We ran r²SCAN on LiTaTeO6 (space group R3) (at 300 K) and found that its upper cut-off frequency enclosing 50% of the integrated spectral thermal conductivity κ(ω) for 100 nm grains is 101 cm⁻¹ and its upper cut-off frequency enclosing 90% of the integrated spectral thermal conductivity κ(ω) for 100 nm grains is 207 cm⁻¹. When Ba₄MgSi₂N₆ (space group Fddd) (for T = 600 K) is calculated with r²SCAN, the upper cut-off frequency enclosing 50% of the integrated spectral thermal conductivity κ(ω) for 100 nm grains is 161 cm⁻¹ and the upper cut-off frequency enclosing 90% of the integrated spectral thermal conductivity κ(ω) for 100 nm grains is 371 cm⁻¹. We ran r²SCAN on magnesium hexafluorostannate (space group R3̄) (for T = 600 K) and found that its upper cut-off frequency enclosing 50% of the integrated spectral thermal conductivity κ(ω) for 100 nm grains is 73 cm⁻¹ and its upper cut-off frequency enclosing 90% of the integrated spectral thermal conductivity κ(ω) for 100 nm grains is 224 cm⁻¹. When claudetite (diarsenic trioxide) (for T = 300 K) is calculated with r2SCAN+rVV10, the upper cut-off frequency enclosing 50% of the integrated spectral thermal conductivity κ(ω) for 100 nm grains is 52 cm⁻¹ and the upper cut-off frequency enclosing 90% of the integrated spectral thermal conductivity κ(ω) for 100 nm grains is 487 cm⁻¹. When MgIn₂GeN₄ (space group I4̄2m) (for T = 300 K) is calculated with r²SCAN, the upper cut-off frequency enclosing 50% of the integrated spectral thermal conductivity κ(ω) for 100 nm grains is 102 cm⁻¹ and the upper cut-off frequency enclosing 90% of the integrated spectral thermal conductivity κ(ω) for 100 nm grains is 197 cm⁻¹. We ran r²SCAN on Mg₂CdZnO₄ (space group I4̄2m) (for T = 300 K) and found that its upper cut-off frequency enclosing 50% of the integrated spectral thermal conductivity κ(ω) for 100 nm grains is 135 cm⁻¹ and its upper cut-off frequency enclosing 90% of the integrated spectral thermal conductivity κ(ω) for 100 nm grains is 263 cm⁻¹. When NiGeO3 (space group R-3) (at 300 K) is calculated with r2SCAN+U, the upper cut-off frequency enclosing 50% of the integrated spectral thermal conductivity κ(ω) for 100 nm grains is 120 cm⁻¹ and the upper cut-off frequency enclosing 90% of the integrated spectral thermal conductivity κ(ω) for 100 nm grains is 251 cm⁻¹. When Li₂CoGeS₄ (space group Pc) (for T = 300 K) is calculated with r²SCAN, the upper cut-off frequency enclosing 50% of the integrated spectral thermal conductivity κ(ω) for 100 nm grains is 65 cm⁻¹ and the upper cut-off frequency enclosing 90% of the integrated spectral thermal conductivity κ(ω) for 100 nm grains is 133 cm⁻¹. We ran r²SCAN on LaPS (space group Pnma) (at 300 K) and found that its upper cut-off frequency enclosing 50% of the integrated spectral thermal conductivity κ(ω) for 100 nm grains is 74 cm⁻¹ and its upper cut-off frequency enclosing 90% of the integrated spectral thermal conductivity κ(ω) for 100 nm grains is 152 cm⁻¹. We ran r2SCAN+rVV10 on AlOCl (space group Pmmn) (at 300 K) and found that its upper cut-off frequency enclosing 50% of the integrated spectral thermal conductivity κ(ω) for 100 nm grains is 132 cm⁻¹ and its upper cut-off frequency enclosing 90% of the integrated spectral thermal conductivity κ(ω) for 100 nm grains is 389 cm⁻¹. We ran r²SCAN on MnCr2Se4 (space group C2/m) (at 600 K) and found that its upper cut-off frequency enclosing 50% of the integrated spectral thermal conductivity κ(ω) for 100 nm grains is 71 cm⁻¹ and its upper cut-off frequency enclosing 90% of the integrated spectral thermal conductivity κ(ω) for 100 nm grains is 139 cm⁻¹. When BaSr₂Sb₂ (space group P3̄m1) (for T = 300 K) is calculated with r2SCAN+rVV10, the upper cut-off frequency enclosing 50% of the integrated spectral thermal conductivity κ(ω) for 100 nm grains is 43 cm⁻¹ and the upper cut-off frequency enclosing 90% of the integrated spectral thermal conductivity κ(ω) for 100 nm grains is 84 cm⁻¹. We ran r²SCAN on lead uranate (space group Pbcm) (for T = 300 K) and found that its upper cut-off frequency enclosing 50% of the integrated spectral thermal conductivity κ(ω) for 100 nm grains is 105 cm⁻¹ and its upper cut-off frequency enclosing 90% of the integrated spectral thermal conductivity κ(ω) for 100 nm grains is 407 cm⁻¹. When barium pyrovanadate (space group P1̄) (for T = 300 K) is calculated with r²SCAN, the upper cut-off frequency enclosing 50% of the integrated spectral thermal conductivity κ(ω) for 100 nm grains is 42 cm⁻¹ and the upper cut-off frequency enclosing 90% of the integrated spectral thermal conductivity κ(ω) for 100 nm grains is 103 cm⁻¹. When aluminum iodate (space group P6₃) (for T = 600 K) is calculated with r²SCAN, the upper cut-off frequency enclosing 50% of the integrated spectral thermal conductivity κ(ω) for 100 nm grains is 43 cm⁻¹ and the upper cut-off frequency enclosing 90% of the integrated spectral thermal conductivity κ(ω) for 100 nm grains is 134 cm⁻¹. When Co3B7O13I (space group R3c) (at 300 K) is calculated with r2SCAN+U, the upper cut-off frequency enclosing 50% of the integrated spectral thermal conductivity κ(ω) for 100 nm grains is 116 cm⁻¹ and the upper cut-off frequency enclosing 90% of the integrated spectral thermal conductivity κ(ω) for 100 nm grains is 387 cm⁻¹.